SnAu₂Ag (space group F4̄3m) (in the unit cell of AgPd₂Sn) was studied in SCAN, where its calculated electronic band gap equals 0.00 eV.

Within optB86b-vdW, ordered ThPSe₀.₅S₀.₅ (space group P2₁/m) is found to have a calculated electronic band gap of 0.00 eV.

Within mBJ, ScGaN2 (space group R-3m) is found to have a calculated electronic band gap of 2.44 eV.

Hf₂Li₆O₇ (space group C2/c) was studied in r2SCAN+rVV10, where its calculated electronic band gap equals 4.66 eV.

Within AM05, ordered W₀.₅Mo₁.₅IrPt (space group Pmm2) is found to have a calculated electronic band gap of 0.00 eV.

Within HSE03, CuVBr₂F (space group P2/m) is found to have a calculated electronic band gap of 1.86 eV.

tetragonal barium tetrafluorostannate was studied in rev-vdW-DF2, where its calculated electronic band gap equals 3.54 eV.

Within hybrid DFT (HSE06), ordered Hf₀.₂Zr₀.₈O₂ (space group I4/m) (under biaxial strain of +1.5% in the (100) plane, other dimensions fixed) is found to have a calculated electronic band gap of 4.75 eV.

AlGa₂Sb₃ (space group I4̄m2) (under biaxial strain of -3% in the (001) plane) was studied in HSE06@PBE, where its calculated electronic band gap equals 1.18 eV.

SiGe (space group P3m1) (-1.5% uniaxial strain along [1-100], other dimensions held) was studied in RPBE, where its calculated electronic band gap equals 0.39 eV. In the lab, Si0.5Ge0.5 (alloy, amorphous) shows an optical gap of 1.45 eV (film, hydrogenated a-Si,Ge:H, about 50 at.% Ge, glow discharge, Tauc plot).

Within HSE06@PBE, indium(I) iodide (space group Cmcm) is found to have a calculated electronic band gap of 1.72 eV.

beta-ZnNi (space group Pm3̄m) was studied in MS2, where its calculated electronic band gap equals 0.00 eV.